compound; space group; case; functional; result
tungsten disulphide; -; atomically thin sheet, biaxial in-plane strain ε = -1%; PBE; ionization potential 5.68 eV
WReSnSe6; Cm; +2% biaxial strain in the (001) plane, other dimensions held; PBE+D3(BJ); calculated band gap 0.00 eV